First-principles data

| Compound | Symmetry | Case | experiment | Method | Remark | Result |
|---|---|---|---|---|---|---|
| Ti3Au2C2 | R-3m | (0001) surface | - | DFT (r2SCAN) | on (0001), next to Au | r2SCAN H₂O(g) dissociative chemisorption barrier 1.45 eV; r2SCAN activation energy for dissociation of adsorbed H₂O 1.70 eV; DFT-r2SCAN transition-state energy for bond cleavage in H₂O 1.45 eV |
| B2 Cd2 F14 Ni1 | P3̄ | - | - | hybrid DFT (HSE06) | - | calculated bandgap energy 4.12 eV |
| AsTe2 | C2 | - | - | r2SCAN+rVV10 | - | ΔE_f 0.04 eV atom⁻¹ |
| Ta15SnGeC14 | P-3m1 | - | - | DFT (r2SCAN) | - | net spin moment 0.00 Bohr magnetons per atom |
| LaTa3O9 | Pmma | - | - | DFT (r2SCAN) | - | theoretical density 7.53 g/cc; energy relative to competing phases 16 meV/atom; E_coh 7.40 eV atom⁻¹ |
| B1 C14 Ga13 V42 | Amm2 | treated as non-magnetic | - | DFT (r2SCAN) | - | ΔE_f -0.49 eV atom⁻¹ |
| B1 N2 Sm1 | R3̄c | - | density = 6.65 g/cm³ (rhombohedral, X-ray density, XRD) | DFT (r2SCAN) | - | theoretical density 6.64 g/cc; energy relative to competing phases -31 meV/atom |
| Ba4 O1 Zn2 | P4/mmm | - | - | DFT (r2SCAN) | - | compression modulus 22 GPa |
| Ba3SiO5 | I4/mcm | - | - | DFT (r2SCAN) | - | energy gain upon hole self-trapping 0.51 eV; position of the hole polaron level relative to the valence band edge 1.25 eV |
| Hf3 Te2 | I4/mmm | treated as non-magnetic | - | r2SCAN+rVV10 | - | ΔE_f -0.71 eV atom⁻¹ |
| Al1 Cd1 F6 Li1 | P6₃22 | - | - | r2SCAN+rVV10 | - | calculated bandgap energy 6.03 eV |
| Bi2 La5 Ni1 | Pnma | - | - | DFT (r2SCAN) | the magnetic order is undecided | net spin moment 0.10 Bohr magnetons per atom |
| Ce1 Cs2 O3 | Cmc2₁ | - | - | DFT (r2SCAN) | - | cell volume per atom 24.1 A^3/atom |
| sodium lanthanum titanate (NaLaTi₂O₆) | Pmc2₁ | - | - | DFT (r2SCAN) | - | shallow-donor binding energy in the hydrogenic effective-mass approximation 1.5 meV; effective Bohr radius of a hydrogenic donor 33.0 Å; ε_static (point-charge screening) 135.8 |
| LiTlAgInS4 | I-4 | - | - | r2SCAN+rVV10 | - | elastic shear modulus 14 GPa; tensile modulus 39 GPa |
| Bi1 Se3 Si1 | R3̄ | - | - | r2SCAN+rVV10 | - | ΔE_f -0.48 eV atom⁻¹ |